PBEsol ΔSCF on r²SCAN+rVV10 geometries run on Rh(111) (clean surface), surface Rh atom (bonded to 9 Rh, and to C of the adsorbate; 0.1 Å above the adsorbate-free surface's top heavy atom; one of 2 alike) beside the adsorbed product of the step Cu(acac)2 → Cu(acac)* + acac*, adsorbed at a surface density of 1.01 × 10¹⁴ per cm² (remark: its lab check passed, but had no case like this; the product may have lower forms) finished: core-level Rh 3d5/2 binding energy (from the Fermi level, calibrated to one measured line) = 306.95 eV, core-level Rh 3d5/2 binding-energy shift (relative to the substrate's own line) = -0.27 eV